Computed values

crystal  case  method  remark  energy of the pre-reaction complex relative to the gas-phase molecule and the bare glass [eV]
hydrogenated amorphous silicon carbon nitride (SiCN:H) with 39 at.% H (model composition Si<sub>36</sub>N<sub>22</sub>C<sub>28</sub>H<sub>54</sub>)  reaction Si-C + H2O → Si-OH + H-C of one molecule with one Si-C bond, attack on Si bonded to 3 N and 1 C, cleaving one typical 1.89 Å bond to C that carries 2 H and 2 Si, at 107°, 110° and 115° to that bond  r²SCAN+rVV10  not checked against measurements; the glass is a bond-switching model  -0.45
methylated silica glass (SiCOH) with three Si atoms for every two methyl groups (simulation cell Si<sub>27</sub>C<sub>18</sub>O<sub>45</sub>H<sub>54</sub>)  reaction Si-CH3 + HBr → Si-Br + CH4 of one molecule with one Si-CH3 bond, attack at the Si of one SiO3C1 unit, 1.85 Å bond picked for low final-state energy, leaving C attached to 3 H and 1 Si at 111°, 111° and 111° to this bond  r²SCAN on r²SCAN+rVV10 geometries  not checked against measurements; the glass is a bond-switching model  0.17
low-density amorphous SiO<sub>2</sub>  reaction Si-O + HF → Si-F + H-O of one molecule with one Si-O bond, one representative site, d(Si–O) = 1.61 Å, ∠Si–O–Si = 146°, attacked Si bound to 4 O, leaving O to 2 Si  r²SCAN on r²SCAN+rVV10 geometries  not checked against measurements; the glass is a bond-switching model  -0.27
amorphous phosphosilicate with a 1:8 phosphorus-to-silicon atom ratio (represented by Si<sub>32</sub>P<sub>4</sub>O<sub>74</sub>)  reaction P-O + NH3 → P-NH2 + H-O of one molecule with one P-O bond, breaking one 1.58 Å bond, chosen for its low saddle-point energy, between an attacked P with 4 O ligands and a leaving O linking 2 P at an angle of 132°  r²SCAN on r²SCAN+rVV10 geometries  not checked against measurements; the glass is a bond-switching model; other bonds change too  -0.51
amorphous hydrogenated silicon carbide (a-SiC:H) containing 42 at.% hydrogen (Si<sub>40</sub>C<sub>44</sub>H<sub>60</sub> model)  reaction Si-C + HF → Si-F + H-C of one molecule with one Si-C bond, for cleavage of one typical Si–C bond of length 1.89 Å, Si center bound to 4 C, departing C bound to 2 H and 2 Si, angles at C of 105°, 107° and 115° to the bond  rev-vdW-DF2 on r²SCAN+rVV10 geometries  not checked against measurements; the glass is a bond-switching model  -0.24
bridged organosilica glass (SiCOH) with 25% CH<sub>2</sub> and 75% O bridges (simulated as Si<sub>32</sub>C<sub>16</sub>O<sub>48</sub>H<sub>32</sub>)  reaction Si-O + HCl → Si-Cl + H-O of one molecule with one Si-O bond, for one 1.63 Å Si–O bond selected for low transition-state energy, attacked Si coordinated by 3 O and 1 C, leaving O by 2 Si, Si–O–Si angle 130°  r²SCAN on r²SCAN+rVV10 geometries  not checked against measurements; the glass is a bond-switching model  -0.27